Simulation summary

4H-SiC in P63mc, interstitial O, 4H polytype, charge +1, spin 1/2, about Cs symmetry, nucleus: C with 4 Si at 1.85 to 1.90 Å, 2.78 Å from the atom with the most spin, mean of 2 alike
functional: DFT-HSE06
principal ¹³C hyperfine coupling constant of smallest magnitude: 15.7 MHz
A(¹³C) principal value (second largest in magnitude): 15.7 MHz
largest-magnitude principal component of the carbon-13 HFC tensor: 26.0 MHz
core-polarization correction to the ¹³C Fermi-contact hyperfine coupling: -3.01 MHz